Calculated properties

Calculations on the tetragonal AlIn4P4As(100) surface (I-4m2, tetragonal) (6.2 Å film) with r²SCAN yield an electron affinity of 4.62 eV.
With MACE-MPA-0 (machine-learned potential), we obtain for orthorhombic Co2LaSiN (Cmcm, orthorhombic) a Voigt–Reuss–Hill shear modulus of 63.70 GPa, an E_Hill of 164.4 GPa, a max. Γ phonon freq. (computed cell) of 559.8 cm-1, a νH of 0.290, an aggregate compressional wave velocity VP of 5.448 km s⁻¹ and a transverse sound velocity vt of the polycrystalline aggregate of 2.961 km s⁻¹.
With GGA-PBEsol, we obtain for the neutral Pt vacancy (VPt) (next to 4 Pt and 4 Zn) in orthorhombic Zn5Pt5La2 (Pmmm, orthorhombic) (24-atom cell) a density of electronic states g(E) within roughly 0.4 eV on either side of the Fermi level of 0.457 states/eV per atom.
Calculations on the triclinic Ni6Ir2Mn(001) surface (P-1, triclinic) (21.6 Å film) with r²SCAN (remark: not the ground state) yield a density of electronic states g(E) within roughly 0.2 eV on either side of the Fermi level of 0.925 states/eV per atom, a spin polarization near the Fermi level of -41.08 % and a largest on-site spin moment of 3.533 μ_B.
With r²SCAN, we obtain for neutral interstitial O (O_i) in orthorhombic VTi3O8 (Immm, orthorhombic) (36-atom cell) a density of electronic states g(E) within roughly 0.4 eV on either side of the Fermi level of 0.119 states/eV per atom, a spin polarization near the Fermi level of 26.23 %, a M_tot per cell of 1 μ_B and a largest on-site spin moment of 0.892 μ_B.
Calculations on the orthorhombic ZrCuTlSe3(110) surface (Cmcm, orthorhombic) (7.4 Å film) with LDA yield an ionization potential (IP) of 5.35 eV.
With GGA-PBEsol, we obtain for the (101) surface of ScTa4Fe5 (P4/mmm) (8.9 Å film) a WF of 4.22 eV.
With GGA-PBEsol, we obtain for a Se substitutional on S (SeS) in a sheet of BiInS (1 in 12) an electron affinity of 3.61 eV.
Calculations on monoclinic AlInSe2 (C2/c, monoclinic) with GGA-PBEsol yield a volume of 25.0 Å^3/atom.
With HSE06, we obtain for the (110) surface of MgGa5 (C2/m) (11.0 Å film) (remark: doubtful) a density of electronic states g(E) within roughly 0.2 eV on either side of the Fermi level of 0.307 states/eV per atom.
With HSE06, we obtain for the (100) surface of CaBiS2Cl (C2/m) (6.6 Å film) an electron affinity of 3.74 eV.
Calculations on tetragonal V2Ti2N (P4/mmm, tetragonal) with GGA-PBEsol yield a B0 of 204 GPa.
Calculations on the neutral Ag vacancy (VAg) (next to 6 Ag and 6 Cu) in trigonal AlCu2Ag2 (P3m1, trigonal) (40-atom cell, from the pure elements) with GGA-PBEsol yield a defect formation enthalpy ΔHf of 1.13 eV.
Calculations on the neutral Ag vacancy (VAg) (site 2 of 2) in tetragonal AlGaAg2O4 (I-4, tetragonal) (32-atom cell, from the pure elements) with HSE06 (remark: doubtful: it includes the strain energy of another functional's geometry) yield a defect formation enthalpy ΔHf of 1.76 eV.
With WC, we obtain for the trigonal Ga3BN2P2(11-20) surface (P3m1, trigonal) (8.3 Å film) an electron affinity of 4.28 eV.
With rev-vdW-DF2, we obtain for BiSb3S8 (Cm) a volume of 23.5 Å^3/atom.